DFT results

| Crystal | Symmetry | Case | Method | Result |
|---|---|---|---|---|
| Sr2RhSb2 | C2/m, No. 12 | Sb-121 Mossbauer data | r2SCAN+rVV10 | ⟨δ⟩ relative to InSb 0.91 mm/s |
| RbLi2SbI6 | R-3, No. 148 | Sb-121 Mossbauer data | r2SCAN+rVV10 | isomeric shift of Sb referred to InSb -8.63 mm/s; Sb quadrupole interaction eQV_zz 0.20 mm/s; electric field gradient Vzz at Sb -0.46 ×10²¹ V/m²; quadrupole asymmetry parameter for antimony 0.00 |
| Ti3NiGa2 | P4/mmm, No. 123 | - | r2SCAN | Ti 3d orbital occupancy per atom 3.0; EF-referenced center of mass of the occupied Ti 3d partial DOS -1.67 eV; Ni 3d orbital occupancy per atom 8.8; EF-referenced center of mass of the occupied Ni 3d partial DOS -2.44 eV; Ga 4s orbital occupancy per atom 1.1; EF-referenced center of mass of the occupied Ga 4s partial DOS -6.95 eV |
| Mg3RhBi | Pm, No. 6 | - | r2SCAN | Rh 4d partial density of states at the Fermi level per eV per Rh atom 0.39; Bi 6s partial density of states at the Fermi level per eV per Bi atom 0.023; Bi 6p partial density of states at the Fermi level per eV per Bi atom 0.43 |
| SmNi4Si | Cmmm, No. 65 | - | r2SCAN | ρ × λ (worst axis) 15.2 ×10⁻¹⁶ Ω m² |
| Sr2BiSbO6 | P21/c, No. 14 | - | r2SCAN | linear pressure coefficient of Eg 18.0 meV/GPa; calculated derivative of the band gap with respect to ln V -2.44 eV; calculated dE_g^dir/d ln V -3.46 eV; bulk modulus B 135 GPa |
| BiMn4Se8 | R-3m, No. 166 | - | r2SCAN+rVV10 | Bi 6s orbital occupancy per atom 1.9; EF-referenced center of mass of the occupied Bi 6s partial DOS -11.10 eV; Bi 6p orbital occupancy per atom 2.3; Mn 3d orbital occupancy per atom 5.3; EF-referenced center of mass of the occupied Mn 3d partial DOS -3.68 eV; Se 4p orbital occupancy per atom 4.6 |
| LiPbGaF6 | P312 | - | r2SCAN + spin-orbit coupling | valence-band spin splitting Δv 1 meV; SOC-induced conduction-band spin splitting 350 meV |
| MoMnFe4 | F-43m, No. 216 | - | r2SCAN | plasma frequency ωp 3.57 eV; Fermi-surface rms average of vF 3.01 ×10⁵ m/s; interconnect figure of merit ρλ 12.1 ×10⁻¹⁶ Ω m²; spin polarisation of the current -3 % |
| Cu5Cr2O2(PO4)4 | C2/m, No. 12 | - | r2SCAN+U | fully spin-polarised energy range at the top of the valence band 0.20 eV; width of the fully spin-polarized energy window above the CBM 3.25 eV |
| WSeS | P-3m1, No. 164 | - | r2SCAN+rVV10 | shear modulus 40.9 GPa; Young's modulus E 98.8 GPa; lateral contraction ratio ν 0.21; crystallographic density Dx 8.44 g/cc; bulk modulus B 40.5 GPa; universal anisotropy index A^U 5.3 |
| LaY2Sc2 | P4/mbm, No. 127 | - | r2SCAN | CIELAB lightness 82; CIELAB a* -2; b* value 1; CIELAB chroma 2 |